[transition-state theory on rev-vdW-DF2//r2SCAN+rVV10] clean W(110), bis(cyclopentadienyl)dihydridomolybdenum adsorbed on a full inhibitor layer of acetylacetone (enol) (bound by Hacac → C5H7O2* + ½ H2; 2.7 per nm²), 1.48 nm² periodic slab, gas held at 10 Pa (remark: not checked against measurements; with estimated vibrations): log10 of the equilibrium fractional coverage by the intact molecule, ignoring reactions (250 °C) = -9.3
[transition-state theory on r2SCAN+rVV10] amorphous SiO2 with 4.1 OH per nm², MoO2Br2 adsorbed, 1.45 nm² cell, gas at 10 Pa (remark: not checked against measurements; one patch of a glass that a learned potential made; the slab has a lower form): log10 of the equilibrium fractional coverage by the intact molecule, ignoring reactions (250 °C) = -6.1
[transition-state theory on r2SCAN+rVV10] clean Ru(0001), HfCl4 adsorbed on a full inhibitor layer of (dimethylamino)trimethylsilane (bound by SiMe3(NMe2) → SiC5H14N* + ½ H2; 1.9 per nm²), 1.57 nm² periodic slab, gas held at 10 Pa (remark: not checked against measurements; it binds more strongly between the inhibitors; rates may be too high at low temperature; with estimated vibrations): log10 of the equilibrium fractional coverage by the intact molecule, ignoring reactions (250 °C) = -9.2
[transition-state theory on optB88-vdW//r2SCAN+rVV10] clean Mo(110), tricarbonyl(trimethylenemethane)ruthenium adsorbed on a full inhibitor layer of butanethiol (bound by BuSH → C4H9S* + ½ H2; 5.9 per nm²), 1.54 nm² periodic slab, gas held at 10 Pa (remark: not checked against measurements; with estimated vibrations): log10 of the equilibrium fractional coverage by the intact molecule, ignoring reactions (250 °C) = -9.9